Calculated properties

Q: What does r2SCAN give for Hg4SSe2Te (P2/m)?
A: The average distance from the Hg site to its 6 nearest neighbors is 2.892 Å.

Q: What does r2SCAN give for HgPb2SnTe4 (P2/m)?
A: The average distance from the Hg site to its 6 nearest neighbors is 3.129 Å.